VASP (HSE06 single points, Freysoldt) predicts that threefold vacancy in HfO2 at Δμ(O) = −1.9 eV has a depth of the first electron of 2.10 eV, a relaxation energy of the first electron of 1.30 eV, a correlation energy U of 0.516 eV and a binding energy of 0.000 eV.